Computed values

With PET-OMAD-S (machine-learned potential), we obtain for the neutral Se vacancy (V_{Se}) (site 6 of 10) in monoclinic Nb4 Se10 W1 (Cm) (supercell size: 45 atoms, reference: pure elements) (remark: doubtful: it includes the strain energy of another functional's geometry) a formation energy E_f of 2.89 eV.